Calculated properties

When Sb3Se4 (R-3m) is calculated with TM, the D(E) averaged from about 0.4 eV below to about 0.4 eV above EF is 0.377 states/eV per atom. We ran mBEEF on Hf2Zr6SiCN4 (C2) (remark: doubtful: it includes the strain energy of another functional's geometry) and found that its E_f is -1.2 eV per atom.